DFT results

At the r2SCAN+rVV10 level, a surface Rh atom (bonded to 9 Rh, and to N of the adsorbate; 0.1 Å above the adsorbate-free surface's top heavy atom) beside intact adsorbed HNEtMe on adsorbate-free Rh(111) (coverage 1.01 per nm²) shows a Rh-Rh bond length (min) of 2.69 Å, a length of the longest rhodium–rhodium bond of 2.75 Å and a distance from surface Rh to the bonded N atom of the adsorbate of 2.16 Å. According to LDA on rescaled PBEsol geometries, the [1-100]-oriented open step edge on the (0001) face of Ti (P63/mmc) (unreconstructed, one layer high) (remark: the same calculation in r2SCAN+rVV10 missed its lab check) has a normalised step energy per length, relative to the alternating close-packed A and B steps of 1.23 and an isolated-step energy per unit length (extrapolated from terrace widths of 2.9 to 8.0 Å) of 100.7 meV/Å. According to r2SCAN+rVV10 on r2SCAN geometries, amorphous Zr2Al2O7 with one added Ge atom (charge +4, Fermi level at mid-gap, mean over cells' lowest sites) (remark: not checked against measurements; a learned potential made the glass) has a solution energy referenced to bulk Ge of 1.21 eV and a solution energy (atomic Ge reference) of -2.85 eV. At the DFT-PBEsol level, a single Bi adatom on Ru(10-10) (remark: the same calculation in r2SCAN+rVV10 missed its lab check on metal adatoms) shows an E_b of the adatom relative to the free atom (negative = bound) of -5.136 eV. At the DFT-r2SCAN level, a Hf–Hf defect pair (HfSi–HfSi) in β-Si3N4 (P63/m) (charge 0, atom: Hf with 5 N at 1.98 to 2.65 Å, part of the defect) shows a QTAIM atomic charge of Hf in the ground state of 2.29 e. According to DFT-r2SCAN, interstitial Ta (Ta_i) in cubic GaAs (net spin 3 μB at charge +2 and 2 μB at charge +1) (remark: such values missed their lab check) has an emission bandwidth at 0 K for hole capture by a center of charge +1 of 0.13 eV. At the HSE06 on r2SCAN+rVV10 geometries level, 6.25 cat% Sr-doped polar orthorhombic HfO2 (Pca21) with charge-compensating vacancies on 3.12% of the oxygen sites and dopants sequentially filling neighboring cation layers perpendicular to the c axis (stress-free, Hf30Sr2O62 cell, lowest unconstrained path found for polarization reversal in 32 formula units) (remark: not checked against measurements) shows a ferroelectric switching energy barrier of 51.7 meV per formula unit. At the rev-vdW-DF2 level, the band of the Si-O stretch of OH bonded to Si (the lower in wavenumber of 2 such; one mode per cell) at the reacting site before the step O-H* + O-Ru(EtCp)* → (O)2Ru* + EtCpH (earlier: Ru(EtCp)(dmpd) binds at O-H and loses dmpd as Hdmpd; dmpd = 2,4-dimethylpentadienyl) on amorphous SiO2 with 4.1 OH/nm² (1.5 nm² cell) (remark: not checked against measurements; one small patch, and a learned potential made the glass) shows a per-cell infrared absorption intensity for light polarized normal to the surface of 17 km/mol. At the DFT-HSE06 level, an O vacancy near the interface of Al2O3 on Ge(001) (6.0 Å into the amorphous Al2O3 from interface 2, the lower (001) face of Ge against Al2O3, at a site bonded to 3 Al) (remark: one site in one model; shallow levels aren't counted; includes a wider rearrangement of the stack; a lower structure may be missing) shows a most stable charge state over the full Ge bandgap of 2 e. At the RPBE level, Si replacing Ir at the coincidence heterointerface of IrAl(110) and the Ta-terminated (0001) face of WC-prototype TaN (one solute atom per 1.14 nm², matched at 9:16 surface cells, rotated by 5.9°, TaN strained by -0.4% and -4.2%) (remark: the same calculation in r2SCAN missed its lab check; an idealized interface, with no sites tried inside the TaN; the conductor would break within itself first) shows a change in ideal work of separation per segregant atom, Rice-Wang thermodynamic model, segregant on the IrAl fracture surface (negative if embrittling) of -0.39 eV. At the RPBE//r2SCAN+rVV10 level, a neutral Sb atom on Ge's site in clean strained-Ge (001) surface (2×1, −3.0% in-plane strain) (1.20 nm² cell) (remark: r2SCAN+rVV10 missed its lab check; includes a rearrangement of the surface; the reference has a trapped carrier, so it depends on that one's depth) shows a ΔE_seg (L9 → L1, surface layer), <0 favourable of -1.87 eV. According to transition-state theory on r2SCAN+rVV10, the reaction Si-H* + AlMe3 → Si-AlMe2* + CH4 (ligand exchange on a hydrogen-ended surface) on H/Si(110) at a coverage of one H on each first-layer Si (1.25 nm² cell) (remark: not checked against measurements) has a common logarithm of the reaction rate in s⁻¹ per open site under 1 Torr of reactant gas at 100 °C of -8.8, a common logarithm of the reaction rate in s⁻¹ per open site under 1 Torr of reactant gas at 200 °C of -6.9, a common logarithm of the reaction rate in s⁻¹ per open site under 1 Torr of reactant gas at 300 °C of -5.6, a common logarithm of the reaction rate in s⁻¹ per open site under 1 Torr of reactant gas at 400 °C of -4.7, a decadic logarithm of the unimolecular rate constant (s⁻¹) for reaction of the adsorbed complex at 100 °C of -1.4 and a decadic logarithm of the unimolecular rate constant (s⁻¹) for reaction of the adsorbed complex at 200 °C of 1.6.